Computed values

r2SCAN+rVV10 predicts that HfSn2O4 (P42/mbc) has a net magnetization of 0.00 Bohr magnetons per atom.